Calculated properties

CrMnIrSi (F-43m)
functional: DFT (r2SCAN)
total magnetic moment per atom: 0.50 μ_B/atom

Ir₃Co₃Nb₂ (Amm2)
functional: DFT (r2SCAN)
total magnetic moment per atom: 0.00 μ_B/atom